Computed values

## Co3PdNi2 (P3m1)
EAM (force field) results
lowest optical-branch frequency at the BZ center (negative for an imaginary mode): 59.14 cm⁻¹

## Co3Nb2Ni (R-3m, no. 166)
MACE-MPA-0 (machine-learned potential) results
lowest optical-branch frequency at the BZ center (negative for an imaginary mode): 52.43 cm⁻¹

## In2N7Sc5 (C2/m, no. 12), C2/m chemical order, 38% hetero-pairs
PET-OMAD-S (machine-learned potential) results
lowest optical-branch frequency at the BZ center (negative for an imaginary mode): 113.3 cm⁻¹

## Mg4Se7TeZn4 (P3m1, no. 156)
PET-OMat-S (machine-learned potential) results
lowest optical-branch frequency at the BZ center (negative for an imaginary mode): 20.55 cm⁻¹

## Ca2Ta3O8 (C2/m)
MACE-MPA-0 (machine-learned potential) results
lowest optical-branch frequency at the BZ center (negative for an imaginary mode): -44.38 cm⁻¹

## Sr2MgAsPO8 (R3m)
MACE-MPA-0 (machine-learned potential) results
lowest optical-branch frequency at the BZ center (negative for an imaginary mode): -87.99 cm⁻¹

## Ba2Ca2Hg4BiSb3 (Cm)
PET-MAD-S 1.6 (machine-learned potential) results
lowest optical-branch frequency at the BZ center (negative for an imaginary mode): 17.73 cm⁻¹

## N3RuTa2 (P-6, no. 174)
PET-OMat-S (machine-learned potential) results
lowest optical-branch frequency at the BZ center (negative for an imaginary mode): -127.1 cm⁻¹